Computed values

Calculations on Ga2AlPSb2 (P3m1, no. 156) with r2SCAN meta-GGA yield a formation energy of -0.31 eV per atom.
Calculations on Mg2Zn3Se3Te2 (Cm, no. 8) with DFT-LDA (remark: doubtful: it includes the strain energy of another functional's geometry) yield a formation energy of -0.73 eV per atom.
With PBEsol+D3(BJ), we obtain for HgZn3S3Se (R3m, no. 160) a formation energy of -0.62 eV per atom.
With r2SCAN meta-GGA, we obtain for Ag2HgGeS2Se2 (C2, no. 5) a formation energy of -0.28 eV per atom.
With GGA-PBEsol, we obtain for the W-Mo-Ir-Co compound WMoIrCo (Pmmm, no. 47) a formation energy of -0.15 eV per atom.
Calculations on PtIr3Ge2Si2 (Amm2, no. 38) with SevenNet-0 (machine-learned potential) yield a formation energy of -0.45 eV per atom.
Calculations on Ga4AlN5 (I-4) with PET-OMAD-S (machine-learned potential) yield a formation energy of -0.78 eV per atom.
With HSE06 hybrid DFT, we obtain for InScB2As4 (I-42m, no. 121) (remark: doubtful: it includes the strain energy of another functional's geometry) a formation energy of -0.11 eV per atom.
With vdW-DF, we obtain for Pb3Cd2S3Te2 (R3m, no. 160) (remark: doubtful: it includes the strain energy of another functional's geometry) a formation energy of -0.54 eV per atom.
Calculations on the In-Ga-Sn compound InGaSn2 (P4/mmm, no. 123) with r²SCAN+D3(BJ) (remark: doubtful: it relaxed to a cell whose proportions differ from the given one's by over 8%) yield a formation energy of 0.13 eV per atom.
With rev-vdW-DF2, we obtain for TlRhF6 (R-3) a formation energy of -1.65 eV per atom.
Calculations on barium hexafluorostannate (Fm-3m, no. 225) with r2SCAN meta-GGA yield a formation energy of -3.31 eV per atom.
Calculations on Mg2SiGeAs4 (I-4) with PET-OMAD-S (machine-learned potential) yield a formation energy of -0.26 eV per atom.
Calculations on the Eu-La-Ga compound EuLa2Ga3 (P4/mmm, no. 123) with HSE06 hybrid DFT yield a formation energy of -0.55 eV per atom.
Calculations on Y2Sc2InN5 (Immm) with HSE06 hybrid DFT yield a formation energy of -1.46 eV per atom.
With r2SCAN meta-GGA, we obtain for TaAsO5 (P4/nmm, no. 129) a formation energy of -2.21 eV per atom.
Calculations on AgAlGeSe3S (P1, no. 1) with MACE-MPA-0 (machine-learned potential) yield a formation energy of -0.50 eV per atom.
Calculations on Ba4SiGeO4Se4 (Pm, no. 6) with MACE-MPA-0 (machine-learned potential) yield a formation energy of -2.10 eV per atom.
With r2SCAN meta-GGA, we obtain for Ca3ZnO4 (Cmmm) a formation energy of -2.74 eV per atom.
With r²SCAN+D3(BJ), we obtain for Cs2Sn2Br5Cl (Pmc21) (remark: doubtful: it includes the strain energy of another functional's geometry) a formation energy of -1.56 eV per atom.
Calculations on CoGe2 (P-62m) with r2SCAN meta-GGA yield a formation energy of 0.20 eV per atom.
Calculations on MnAlH6 (manganese aluminum hydride) (R-3, no. 148) with r2SCAN meta-GGA (remark: doubtful: it relaxed to a cell whose proportions differ from the given one's by over 8%) yield a formation energy of 0.08 eV per atom.
Calculations on BaMnPF (P4/nmm, no. 129) with r²SCAN+rVV10 yield a formation energy of -2.15 eV per atom.
Calculations on dititanium carbide (Fd-3m, no. 227) with DFT-LDA (remark: doubtful: it includes the strain energy of another functional's geometry) yield a formation energy of -0.70 eV per atom.
With optB88-vdW, we obtain for V2MoSi (vanadium molybdenum silicide) (Ama2, no. 40) a formation energy of -0.42 eV per atom.
With r2SCAN meta-GGA, we obtain for the Ta-Ir-Al compound TaIr5Al4 (P4/mmm, no. 123) a formation energy of -0.99 eV per atom.
Calculations on Na6OS2 (P-3m1) with PBEsol+D3(BJ) (remark: doubtful: it includes the strain energy of another functional's geometry) yield a formation energy of -1.19 eV per atom.
Calculations on Cu2HfS3 (copper hafnium sulfide) (C2/m, no. 12) with vdW-DF3-opt2 (remark: doubtful: it includes the strain energy of another functional's geometry) yield a formation energy of -0.98 eV per atom.
Calculations on Mg2ScWS3O3 (P1, no. 1) with vdW-DF-cx (remark: doubtful: it includes the strain energy of another functional's geometry) yield a formation energy of -1.92 eV per atom.
With r2SCAN meta-GGA, we obtain for the La-Ir-Zn compound La2Ir2Zn (Immm, no. 71) a formation energy of -0.72 eV per atom.
Calculations on NaTaSe2 (sodium tantalum selenide) (P-6m2, no. 187) with r2SCAN meta-GGA yield a formation energy of -1.06 eV per atom.
Calculations on LiAgS (lithium silver sulfide) (F-43m, no. 216) with GGA-PBEsol yield a formation energy of -0.54 eV per atom.